First-principles data

monoclinic ordered ScHf2As0.5P0.5 [C2/m, #12], (2,2) superlattice by SevenNet-l3i5 (machine-learned potential) => Voigt–Reuss–Hill shear modulus 37.62 GPa, polycrystalline Young's modulus (Hill) 101.6 GPa, ν (Hill average) 0.350, longitudinal wave speed cL in a polycrystal 4.182 km/s, vt (polycrystal) 2.007 km/s, Debye temperature from elastic constants 246.6 K
trigonal ordered Hg0.75Zn0.25Se0.25S0.25Te0.5 [P3m1, #156], (1,1) superlattice by WC => Voigt–Reuss–Hill shear modulus 14.83 GPa, polycrystalline Young's modulus (Hill) 40.43 GPa, single-crystal elastic constant C11 68.51 GPa, single-crystal elastic constant C12 40.69 GPa, single-crystal elastic constant C13 34.41 GPa, single-crystal elastic constant C33 89.15 GPa
trigonal BiIn4Au4Sb [P-3m1, #164], (1,1) superlattice by PET-MAD-S 1.6 (machine-learned potential) => Voigt–Reuss–Hill shear modulus 10.35 GPa, polycrystalline Young's modulus (Hill) 29.52 GPa, single-crystal elastic constant C11 80.73 GPa, single-crystal elastic constant C12 61.98 GPa, single-crystal elastic constant C13 59.29 GPa, single-crystal elastic constant C33 78.39 GPa
hexagonal ordered CsZnAs0.5P0.5 [P-6m2, #187], (1,1) superlattice by PET-OMAD-S (machine-learned potential) => Voigt–Reuss–Hill shear modulus 23.71 GPa, polycrystalline Young's modulus (Hill) 57.49 GPa, ω_max(Γ) of the simulation cell 281.7 1/cm, ν (Hill average) 0.212, longitudinal wave speed cL in a polycrystal 3.656 km/s, vt (polycrystal) 2.209 km/s
hexagonal InPd2CoSb [P-6m2, #187] by PET-OMat-S (machine-learned potential) => Voigt–Reuss–Hill shear modulus 40.06 GPa, polycrystalline Young's modulus (Hill) 108.0 GPa, single-crystal elastic constant C11 179.9 GPa, single-crystal elastic constant C12 117.1 GPa, single-crystal elastic constant C13 75.23 GPa, single-crystal elastic constant C33 177.7 GPa
tetragonal AgCd4 [I4/m, #87] by PET-MAD-S 1.6 (machine-learned potential) => Voigt–Reuss–Hill shear modulus 11.27 GPa, polycrystalline Young's modulus (Hill) 31.93 GPa, single-crystal elastic constant C11 81.66 GPa, single-crystal elastic constant C12 56.12 GPa, single-crystal elastic constant C13 54.86 GPa, single-crystal elastic constant C33 82.06 GPa
Ca4CdSnPb [R-3m], 2 + 2 superlattice by MACE-MPA-0 (machine-learned potential) => Voigt–Reuss–Hill shear modulus 20.23 GPa, polycrystalline Young's modulus (Hill) 49.80 GPa, single-crystal elastic constant C11 58.96 GPa, single-crystal elastic constant C12 19.25 GPa, single-crystal elastic constant C13 15.03 GPa, single-crystal elastic constant C33 60.90 GPa
orthorhombic CuMgAg2Sc4 [Amm2, #38], (1,1) superlattice by MACE-MPA-0 (machine-learned potential) => Voigt–Reuss–Hill shear modulus 29.08 GPa, polycrystalline Young's modulus (Hill) 75.70 GPa, ω_max(Γ) of the simulation cell 265.0 1/cm, ν (Hill average) 0.302, longitudinal wave speed cL in a polycrystal 4.533 km/s, vt (polycrystal) 2.415 km/s
trigonal ordered CdSe0.5S0.5 [P3m1, #156], (1,1) superlattice by Stillinger-Weber (force field) => Voigt–Reuss–Hill shear modulus 35.97 GPa, polycrystalline Young's modulus (Hill) 89.21 GPa, ν (Hill average) 0.240, longitudinal wave speed cL in a polycrystal 4.448 km/s, vt (polycrystal) 2.601 km/s, Debye temperature from elastic constants 289.1 K
orthorhombic Zn4EuBaSi3Ge [Amm2, #38], (1,1) superlattice by MACE-MPA-0 (machine-learned potential) => Voigt–Reuss–Hill shear modulus 36.21 GPa, polycrystalline Young's modulus (Hill) 89.31 GPa, ω_max(Γ) of the simulation cell 332.1 1/cm, ν (Hill average) 0.233, longitudinal wave speed cL in a polycrystal 4.237 km/s, vt (polycrystal) 2.499 km/s
monoclinic ordered Hf0.5Zr0.5Nb2N [P21/m, #11], (2,2) superlattice by PET-OMAD-S (machine-learned potential) => Voigt–Reuss–Hill shear modulus 56.58 GPa, polycrystalline Young's modulus (Hill) 153.4 GPa, ν (Hill average) 0.355, longitudinal wave speed cL in a polycrystal 5.188 km/s, vt (polycrystal) 2.457 km/s, Debye temperature from elastic constants 335.0 K
IrSnPb [P4/mmm], 2 + 2 superlattice by PET-OMAD-S (machine-learned potential) => Voigt–Reuss–Hill shear modulus 26.96 GPa, polycrystalline Young's modulus (Hill) 74.33 GPa, ν (Hill average) 0.379, longitudinal wave speed cL in a polycrystal 3.296 km/s, vt (polycrystal) 1.457 km/s, Debye temperature from elastic constants 173.2 K
2H-germanium carbide by PBEsol => Voigt–Reuss–Hill shear modulus 154.2 GPa, polycrystalline Young's modulus (Hill) 362.3 GPa, single-crystal elastic constant C11 413.3 GPa, single-crystal elastic constant C12 92.28 GPa, single-crystal elastic constant C13 48.15 GPa, single-crystal elastic constant C33 466.9 GPa
trigonal ordered HgSe0.25Te0.75 [P3m1, #156] by SevenNet-l3i5+D3(BJ) (machine-learned potential) => Voigt–Reuss–Hill shear modulus 7.97 GPa, polycrystalline Young's modulus (Hill) 22.38 GPa, single-crystal elastic constant C11 49.38 GPa, single-crystal elastic constant C12 38.69 GPa, single-crystal elastic constant C13 27.56 GPa, single-crystal elastic constant C33 65.03 GPa
orthorhombic Zn3NiCe2 [Pmm2, #25] by PET-OMat-S (machine-learned potential) => Voigt–Reuss–Hill shear modulus 23.95 GPa, polycrystalline Young's modulus (Hill) 63.12 GPa, ω_max(Γ) of the simulation cell 197.5 1/cm, ν (Hill average) 0.318, longitudinal wave speed cL in a polycrystal 3.465 km/s, vt (polycrystal) 1.791 km/s
tetragonal Al2NbTi [P4/mmm, #123], (1,1) superlattice by PET-OMat-S (machine-learned potential) => Voigt–Reuss–Hill shear modulus 57.37 GPa, polycrystalline Young's modulus (Hill) 149.2 GPa, single-crystal elastic constant C11 246.1 GPa, single-crystal elastic constant C12 46.42 GPa, single-crystal elastic constant C13 94.00 GPa, single-crystal elastic constant C33 162.5 GPa
monoclinic Ba2CPNI2 [Cm, #8] by PET-OMat-S (machine-learned potential) => Voigt–Reuss–Hill shear modulus 6.05 GPa, polycrystalline Young's modulus (Hill) 16.58 GPa, ω_max(Γ) of the simulation cell 1848 1/cm, ν (Hill average) 0.370, longitudinal wave speed cL in a polycrystal 2.736 km/s, vt (polycrystal) 1.241 km/s
tetragonal Ni2Ta3 [I4/mmm, #139] by EAM (force field) => Voigt–Reuss–Hill shear modulus 32.11 GPa, polycrystalline Young's modulus (Hill) 89.38 GPa, single-crystal elastic constant C11 140.2 GPa, single-crystal elastic constant C12 132.4 GPa, single-crystal elastic constant C13 127.4 GPa, single-crystal elastic constant C33 208.1 GPa
orthorhombic Co2Ir3Zn3 [Pmmn, #59], (2,2) superlattice by MACE-MPA-0 (machine-learned potential) => Voigt–Reuss–Hill shear modulus 77.21 GPa, polycrystalline Young's modulus (Hill) 203.4 GPa, ν (Hill average) 0.317, longitudinal wave speed cL in a polycrystal 4.564 km/s, vt (polycrystal) 2.363 km/s, Debye temperature from elastic constants 331.8 K
trigonal ordered Cd0.5Hg0.5Se0.25Te0.75 [P3m1, #156], (2,2) superlattice by Stillinger-Weber (force field) => Voigt–Reuss–Hill shear modulus 18.63 GPa, polycrystalline Young's modulus (Hill) 49.09 GPa, single-crystal elastic constant C11 71.21 GPa, single-crystal elastic constant C12 33.04 GPa, single-crystal elastic constant C13 30.19 GPa, single-crystal elastic constant C33 75.02 GPa
orthorhombic Pt3Rb2Se2S2 [Cmmm, #65], (2,2) superlattice by PET-OMat-S (machine-learned potential) => Voigt–Reuss–Hill shear modulus 5.29 GPa, polycrystalline Young's modulus (Hill) 14.61 GPa, ν (Hill average) 0.380, longitudinal wave speed cL in a polycrystal 2.057 km/s, vt (polycrystal) 0.904 km/s, Debye temperature from elastic constants 100.2 K
monoclinic MgSrBa2Se4 [P2/m, #10] by MACE-MPA-0 (machine-learned potential) => Voigt–Reuss–Hill shear modulus 21.21 GPa, polycrystalline Young's modulus (Hill) 54.51 GPa, ω_max(Γ) of the simulation cell 183.6 1/cm, ν (Hill average) 0.285, longitudinal wave speed cL in a polycrystal 3.899 km/s, vt (polycrystal) 2.137 km/s
tetragonal Pd3Pt2Co2Fe [I4mm, #107], (1,1) superlattice by EAM (force field) => Voigt–Reuss–Hill shear modulus 64.37 GPa, polycrystalline Young's modulus (Hill) 175.9 GPa, ω_max(Γ) of the simulation cell 251.5 1/cm, ν (Hill average) 0.367, longitudinal wave speed cL in a polycrystal 4.745 km/s, vt (polycrystal) 2.177 km/s
tetragonal ordered Zr4CuAs0.5P0.5 [P422, #89], (1,1) superlattice by PET-OMat-S (machine-learned potential) => Voigt–Reuss–Hill shear modulus 40.67 GPa, polycrystalline Young's modulus (Hill) 108.8 GPa, ω_max(Γ) of the simulation cell 281.8 1/cm, ν (Hill average) 0.337, longitudinal wave speed cL in a polycrystal 4.892 km/s, vt (polycrystal) 2.424 km/s